Crystal, Symmetry, Case, Theory, Result
CaSnN2, R-3m, -, PET-OMat-S (machine-learned potential), volume 19.7 Å³/atom
GaInNAs, Pmm2, -, r2SCAN meta-GGA, DOS near E_F (about ±0.2 eV) 0.207 states/eV per atom; average Fermi velocity 4.909 10⁵ m/s; direction-averaged Drude plasma frequency 2.998 eV; orientation-averaged ρλ product 30.65 10⁻¹⁶ Ω m²
Al3PAs2, P3m1, -, DFT (PBEsol), polarization-averaged long-wavelength refractive index 3.018; optical birefringence (extraordinary minus ordinary) -0.002
Ag7Li, Fm-3m, -, GFN1-xTB (tight binding), aggregate compressional wave velocity V_P 3.780 km s⁻¹; transverse sound velocity v_t of the polycrystalline aggregate 1.574 km s⁻¹; Debye temperature Θ_D from the average sound velocity 200.8 K
AuCs, Pm-3m, -, PBEsol+D3, electron band mass 0.21 mₑ
AgPt, P4/mmm, on the lattice of PtZn, r2SCAN meta-GGA, C44 173.5 GPa; direction-averaged Drude plasma frequency 7.447 eV; Drude ħω_p (ab-plane component) 7.514 eV; c-axis unscreened plasma energy 7.309 eV; orientation-averaged ρλ product 7.897 10⁻¹⁶ Ω m²; resistivity–mean free path product in the basal plane 7.244 10⁻¹⁶ Ω m²
PbCaLi2O4, I-42m, -, DFT (PBEsol), calculated minimum vertical band gap 1.729 eV
rock-salt SnAs, -, -, DFT-LDA, DOS near E_F (about ±0.2 eV) 0.308 states/eV per atom; average Fermi velocity 15.22 10⁵ m/s
2H-CuInO2, P63/mmc, at 4 GPa, DFT (PBEsol), volume change -2.949 %
NbPd2, Immm, -, r2SCAN meta-GGA, DOS near E_F (about ±0.2 eV) 0.570 states/eV per atom; average Fermi velocity 5.977 10⁵ m/s
SnSi3, P-4m2, -, HSE06@PBE, calculated E_gap 0.70 eV
MoSiC2, P-4m2, -, DFT (PBEsol), softest optical mode frequency at q = 0 (negative if unstable) 195.4 cm⁻¹
Al3Mo, Pm-3m, -, r2SCAN meta-GGA, softest optical mode frequency at q = 0 (negative if unstable) 215.0 cm⁻¹
L12 Al3Lu, -, -, DFT (PBEsol), electron-phonon resistivity at 300 K 7.3 μΩ cm
Al3CuAg, P3m1, -, DFT (PBEsol), volume 16.0 Å³/atom
B2 AlRh, -, -, AM05, volume 13.1 Å³/atom